Computed values

Co3Si3Ge (Cm) / PBEsol (remark: doubtful: the cell and its end members may not have kept one structure) / enthalpy of mixing ΔH_mix from the C2/m end members Co3Ge4 and Co3Si4: -0.790 meV atom⁻¹